Calculated properties

LAK on r2SCAN geometries run on a-InGaZnO₄ (cooling rate 3 K/ps), O atom (bonded to 2 In and 2 Zn; 2.80 Å from the defect) at an O vacancy holding two H (charge 0; as two H on metals; the missing O was bonded to 2 In and 1 Zn; nearest metals In at 2.0 Å, In at 2.1 Å, Zn at 2.2 Å, Ga at 2.9 Å and Zn at 3.3 Å) (remark: such values missed their lab check; a learned potential made the glass) finished: quadrupole coupling C_Q of ¹⁷O = -2.53 MHz